single gas-phase pair of neutral Mg and Ba atoms, lowest electronic state found, positive if the Ba end is positive; scalar-relativistic r2SCAN; dipole moment with the atoms 3 Å apart: 1.94 D; dipole moment with the atoms 3.25 Å apart: 2.35 D; dipole moment with the atoms 3.5 Å apart: 1.11 D